With GLLB-SC, we obtain for orthorhombic Cd1 F4 Zn1 (Cmmm, No. 65) (external pressure of 6 GPa) a calculated E$_g$ of 5.98 eV. With HSE06+D3(BJ), we obtain for orthorhombic O8 Si1 Zr3 (Pmm2, No. 25) a calculated E$_g$ of 4.34 eV. Calculations on MoNi2Al (Fm-3m) with WC yield a calculated E$_g$ of 0.00 eV. Calculations on tetragonal Ge1 Si3 (P$\bar{4}$m2, No. 115) with GW (G₀W₀@PBE) yield a calculated E$_g$ of 0.87 eV.